According to LAK on r²SCAN geometries, an O atom (neighbours Ga at 1.94 Å (which has 5 O), In at 2.16 Å (6 O), In at 2.20 Å (4 O), In at 2.21 Å (5 O); 3.19 Å from the defect) at an O vacancy holding one H (charge 0; as H on metal; the missing O was bonded to 1 In, 1 Ga and 1 Zn; nearest metals Ga at 1.9 Å, Zn at 2.3 Å, In at 2.3 Å, Zn at 2.7 Å and In at 3.2 Å) in underdense amorphous InGaZnO4 of density 5.24 g/cm³ (remark: not checked against measurements; a learned potential made the glass; it may ionize in a larger cell; this form is never the stable one in HSE06) has a ¹⁷O isotropic hfcc of -86.0 MHz, a ¹⁷O hyperfine coupling Axx (smallest-magnitude principal value) of -76.0 MHz, a principal ¹⁷O hyperfine coupling constant of intermediate magnitude of -77.0 MHz and a largest-magnitude principal value of the ¹⁷O hyperfine tensor of -104 MHz.